Computed values

| Compound | Symmetry | System | Functional | Remark | Result |
|---|---|---|---|---|---|
| orthorhombic Au2 Gd1 Sn4 | Pnma, orthorhombic | - | PBE+U | - | magnetization M 1.1 Bohr magnetons per atom |
| orthorhombic Hf1 O4 Sn1 | Cmmm, orthorhombic | on the lattice of HfGeO4 | PET-OMAD-S (machine-learned potential) | without LO-TO splitting | highest Γ-point phonon frequency 911 cm⁻¹ |
| potassium graphite (KC8) | - | - | DFT (PBE) | doubtful | D(E) averaged from about 0.4 eV below to about 0.4 eV above EF 0.191 states/eV per atom |
| tetragonal Al3 As2 P1 | I-4m2, tetragonal | +1.2% uniaxial strain along [001] | GW (G0W0@PBE) | - | calculated bandgap energy 2.1 eV |